Computed values

Crystal, System, Method, Remark, Result
N_O defect near the interface between amorphous HfO2 and the amorphous In3GaZn2O8 beneath it, "0.5 Å deep in the a-HfO2 layer measured from interface 1, bonded to 2 Hf, 1 In and 1 Zn", HSE06, one site in one model; a metastable level; includes a wider rearrangement of the stack; not converged with the cell's size; this method missed its lab check, defect level (+4/+3) above E_V of a-In3GaZn2O8 2.17 eV; depth of the (+4/+3) defect level below the conduction band edge of amorphous In3GaZn2O8 0.09 eV; defect level (+4/+3) above E_V of a-HfO2 2.59 eV; depth of the (+4/+3) defect level below the conduction band edge of amorphous HfO2 2.96 eV; defect level (+4/+2) above E_V of a-In3GaZn2O8 1.50 eV; defect level (+3/+2) above E_V of a-In3GaZn2O8 0.84 eV
"C replacing O, plus added H, near the interface of an amorphous Al2O3 layer on amorphous In3GaZn2O8", 0.3 Å from interface 1 on the amorphous Al2O3 side, r2SCAN, one site in one model; one charge is only metastable; the passivant doesn't stay bonded at the defect; includes a wider rearrangement of the stack; an unsure charge correction; the same calculation in HSE06 missed its lab check, defect level (+5/+4) above E_V of a-In3GaZn2O8 2.99 eV